compound  system  functional  remark  result
a-InGaZnO (In:Ga:Zn = 3:2:1)  In atom (bonded to 6 O; 3.40 Å from the defect) (the lower in coupling of 2 such) at an O vacancy holding one H (charge +1; as H on metal; the missing O was bonded to 2 In and 1 Ga; nearest metals In at 1.9 Å, In at 2.1 Å, Ga at 2.7 Å, Ga at 3.1 Å and Ga at 3.4 Å)  LAK on r²SCAN geometries  such values missed their lab check, which had only other elements; a learned potential made the glass  ¹¹⁵In C_Q -278 MHz
amorphous indium-zinc oxide (2:1 In:Zn)  In atom (with a share of the trapped electrons; neighbours O at 2.12, 2.16, 2.24 and 2.26 Å; nearest metal In at 2.92 Å; 2.81 Å from the defect) at interstitial H (charge -1; as a hydroxyl; nearest metals Zn at 2.5 Å, Zn at 2.6 Å, Zn at 2.6 Å, In at 2.7 Å and In at 2.8 Å)  HSE06 on r²SCAN geometries  such values missed their lab check, which had only other elements; a learned potential made the glass; it may ionize in a larger cell; metals trap two of the electrons, and in HSE06 such forms are almost never as stable as charge +1; the sign means little, as η is near 1  ¹¹⁵In C_Q -237 MHz; η (EFG) 0.87